Within DFT (r2SCAN), the (110) surface of Ta-Mo-Cr compound Ta3Mo4Cr (P4/mmm, no. 123) (8.9 Å film) is found to have a surface energy γ of 2.85 J/m^2.
The (010) surface of SrSbO2Cl (P2_1/m, no. 11) (6.2 Å film) was studied in DFT (r2SCAN), where its surface energy γ equals 0.48 J/m^2.
The (001) surface of Ta-Mo compound Ta3Mo8 (C2/m, no. 12) (11.9 Å film) was studied in SG4 (remark: doubtful: it includes the strain energy of another functional's geometry), where its surface energy γ equals 3.63 J/m^2.
The (11-20) surface of NbMoRuC (niobium molybdenum ruthenium carbide) (P-6m2, no. 187) (7.5 Å film) was studied in r²SCAN+D3(BJ)-ATM, where its surface energy γ equals 2.94 J/m^2.
The (010) surface of Tl4InI5 (thallium indium iodide) (Immm, no. 71) (3.4 Å film) was studied in r²SCAN+rVV10, where its surface energy γ equals 0.20 J/m^2.
The (110) surface of Pb4SnSe5 (C2/m) (8.1 Å film) was studied in r²SCAN+SOC (remark: doubtful: it includes the strain energy of another functional's geometry), where its surface energy γ equals 0.33 J/m^2.
Within HSEsol, the (110) surface of CaSn2S3 (I4/mmm) (11.4 Å film) (remark: doubtful: it includes the strain energy of another functional's geometry) is found to have a surface energy γ of 0.14 J/m^2.
Within DFT-PBEsol, the (100) surface of FrNa2SbS4 (I-42m, no. 121) (11.0 Å film) is found to have a surface energy γ of 0.25 J/m^2.
Within hybrid DFT (HSE06), the (100) surface of Mn-Fe compound Mn3Fe4 (C2/m, no. 12) (8.0 Å film) (remark: doubtful: it includes the strain energy of another functional's geometry) is found to have a surface energy γ of 0.78 J/m^2.
The (001) surface of ZrCuSi (zirconium copper silicide) (Pnma, no. 62) (3.6 Å film) was studied in DFT-PBEsol, where its surface energy γ equals 2.23 J/m^2.
Within HSE12s, the (110) surface of TiTaNbMo6 (Fmm2) (8.6 Å film) (remark: doubtful: it includes the strain energy of another functional's geometry) is found to have a surface energy γ of 3.19 J/m^2.
Within DFT-PBEsol, the (110) surface of Sc-Ru-Sn compound Sc2RuSn (P4/mmm, no. 123) (4.5 Å film) is found to have a surface energy γ of 1.40 J/m^2.
Within DFT (r2SCAN), the (0001) surface of MgNi6Ga8 (R-3) (9.6 Å film) is found to have a surface energy γ of 1.55 J/m^2.
The (0001) surface of ordered W0.6Mo0.4 (R-3m, no. 166) (13.6 Å film) was studied in EAM (force field), where its surface energy γ equals 3.33 J/m^2.
Within PET-OMat-S (machine-learned potential), the (101) surface of Hf-Ag-Zn compound Hf2AgZn2 (P4/mbm, no. 127) (10.2 Å film) is found to have a surface energy γ of 1.67 J/m^2.
The (100) surface of Fe5Co3 (I4/mmm) (7.9 Å film) was studied in hybrid DFT (HSE06) (remark: doubtful: it includes the strain energy of another functional's geometry), where its surface energy γ equals 2.41 J/m^2.